First-principles data

Cr1 K1 O7 V2 (space group P2/c, no. 13) by r2SCAN+U (remark: the magnetic order is undecided) → net spin moment 0.27 μB/atom
LaCoB (space group P4/nmm) by r2SCAN+rVV10 → maximum local magnetic moment 0.08 Bohr magnetons, magnetic polarization J 0.09 T, magnitude of the spin polarisation of the Fermi-level density of states 3 %
zinc-blende Ge0.5Si0.5 (space group F-43m, no. 216), Ga replacing Ge by a hydrogen-like model (on r2SCAN's band mass) (remark: a hydrogen-like estimate) → depth of the deepest CTL from the closest band edge 0.03 eV, dopant acceptor level above the VBM 0.03 eV
Cu2 P2 Zr1 (space group P-3m1, no. 164), (0001) facet by DFT (r2SCAN) → surface energy γ 0.72 J/m²
Ca2 Hg1 N2 (space group I4/mmm, no. 139) by DFT (r2SCAN) → E_f -0.68 eV atom⁻¹
Ba1 O5 Ti2 (space group C2, no. 5) by DFT (r2SCAN) → separation between the STH level and the top of the valence band 1.77 eV, STH binding energy 0.70 eV
2H-MoS2 (space group P63/mmc), Zn on Mo's site by the study of a defect in HSE06 (with r2SCAN+rVV10's lattice and size correction) → EA − E_VBM of the defect (HSE06) 0.28 eV, depth of the deepest CTL from the closest band edge (HSE06 hybrid functional) 0.30 eV
B2 S4 Sn1 (space group Cccm, no. 66) by r2SCAN+rVV10 → density 3.47 g/cm³, energy above the convex hull of competing phases 42 meV/atom, cohesive energy Ec 4.52 eV atom⁻¹
Ba5 Ga6 O14 (space group Cmc2_1, no. 36) by r2SCANh → net spin moment 0.00 μB/atom
Sc3TlO (space group Pm-3m) by r2SCAN+rVV10 → density 6.84 g/cm³, energy above the convex hull of competing phases -24 meV/atom, cohesive energy Ec 5.15 eV atom⁻¹, density of states at the Fermi energy 0.60 per eV per atom
Ge7 O32 W1 Zr8 (space group I-4, no. 82) by DFT (r2SCAN) → net spin moment 0.00 μB/atom
Ba1 S5 Sn2 (space group Pccn, no. 56), (001) facet by DFT (r2SCAN) → ionisation energy 5.65 eV
C6H8N4S (space group P2_1/c, no. 14) by r2SCAN+rVV10 → net spin moment 0.00 μB/atom
Ge1 N1 Zr3 (space group Cmcm, no. 63), (131) facet by DFT (r2SCAN) → surface energy γ 1.92 J/m²
Mo1 Rh2 (space group Cmcm, no. 63) by DFT (r2SCAN) → density 11.77 g/cm³, energy above the convex hull of competing phases 30 meV/atom, cohesive energy Ec 5.73 eV atom⁻¹, density of states at the Fermi energy 0.81 per eV per atom
Cu2 La1 Sn2 (space group P4/nmm, no. 129), (103) facet by DFT (r2SCAN) → surface energy γ 1.00 J/m²
Ga2 S3 (space group R-3c, no. 167) by hybrid DFT (HSE06) → calculated minimum direct energy gap 1.83 eV, bandgap calculated with spin–orbit coupling (SOC) 1.62 eV [lab value: Ga2 S3 (Cc): band gap 3.2 eV]
Hf1 O40 Pb24 Ti7 (space group P1, no. 1) by PBE0 → bandgap calculated with the PBE0 hybrid functional 4.24 eV
Pr2VO4(AsO4) (space group I-4m2) by hybrid DFT (HSE06) (remark: without spin-orbit coupling) → HSE06 Fermi surface complexity factor for electrons 0.9, HSE06 electron effective mass along the lightest direction 1.76 mₑ, largest principal electron effective mass (HSE06) 2.10 mₑ, minimum vertical separation between the two lowest conduction bands near the CBM (HSE06) 0.38 eV, assured HSE06 conduction-band complexity factor 0.9, assured DOS mass md* for electrons from HSE06 1.76 mₑ
Cu1 O48 P16 Sn3 Zn4 (space group P1, no. 1) by hybrid DFT (HSE06) → calculated minimum direct energy gap 2.39 eV
Ni9 O13 Zn2 (space group C2/m, no. 12) by DFT (r2SCAN) → E_f -1.15 eV atom⁻¹
W (space group Pm-3n, no. 223), dilute Au dopant by DFT (r2SCAN) → solution energy of Au on the W site 1.24 eV, solution energy of Au on the W site at saturation 1.24 eV, change in supercell volume on replacing one tungsten atom with gold -0.5 Å^3
Co1 Mn1 Ni1 Sn1 (space group P4/nmm, no. 129) by DFT (r2SCAN) → volume per atom 13.5 A^3/atom
CrVO4-type InPO4, neutral O monovacancy by hybrid DFT (HSE06) → change in total cell magnetization due to one vacancy 0.00 Bohr magnetons
Lu2 O7 Si2 (space group C2/m, no. 12), (110) facet by G₀W₀@r2SCAN, with the vacuum from r2SCAN → electron affinity χ of the lowest-energy surface from G_0W_0 1.57 eV, E_vac − E_VBM (G0W0, lowest-energy surface) 9.17 eV
InGa2N3 (space group Cmc21) by derived from a search for surface states (r2SCAN+rVV10) (remark: may differ on a face or cut of like energy) → fraction of the bulk semilocal band gap retained at the surface 83 %
F48 Mo1 Se7 (space group R-3, no. 148) by HSE06+D3 → E_f -1.80 eV atom⁻¹
Cu11 In9 (space group P2/m, no. 10), (11-4) facet by DFT (r2SCAN) → surface energy γ 0.99 J/m²
Pb31VSe32 (space group Pm-3m) by DFT (LDA) → G 29 GPa, elastic modulus 75 GPa
MoRhSi (space group Pnma), (111) surface by DFT (r2SCAN) → surface energy γ 2.59 J/m²
TiGeO4 (space group Cmmm) by r2SCAN+rVV10 → K0 247 GPa
bcc Co, (211) facet by RPBE → surface energy γ 1.87 J/m² [lab value: Co (phase not stated): mean surface energy 2.282 J/m² (high temperature, printed temperature unit doubtful)]